Simulation summary

When RbBi2 (Fd-3m) (on the lattice of CsBi2) is calculated with DFT-LDA (remark: doubtful), the density of states within about 0.2 eV of the Fermi level is 0.698 states/eV per atom.
We ran optB88-vdW on hexagonal close-packed zirconium (applied [11-20]–[0001] shear of +1.5%) and found that its density of states within about 0.2 eV of the Fermi level is 1.139 states/eV per atom, its mean Fermi velocity is 2.843 10⁵ m/s, its Drude plasma energy (mean over directions) is 3.953 eV and its resistivity times mean free path, ρλ (mean over directions) is 13.86 10⁻¹⁶ Ω m².